Computed values

According to DFT-LDA, Bi3AsO7 [P-1] (ε_biax = -0.5% in the (001) plane) has an electron effective mass of 0.93 m₀.